PBEsol on HSE06 geometries gives Zr on Hf's site next to interstitial O in HfO2 [Pca21] (charge -1, spin 1/2, about C1 symmetry, nucleus: O with 3 Hf at 2.03 to 2.18 Å, 2.37 Å from the atom with the most spin) (remark: this charge is never the stable one; the electron may be partly the host's own) a ¹⁷O isotropic hyperfine coupling constant of -3.02 MHz, a ¹⁷O anisotropic HFCC A<sub>aniso</sub> (A∥ = A<sub>iso</sub> + 2A_aniso) of -3.80 MHz, a ¹⁷O nuclear quadrupole coupling e²Qq/h of 0.94 MHz and an atomic spin population (Voronoi partitioning) of 0.022 electrons.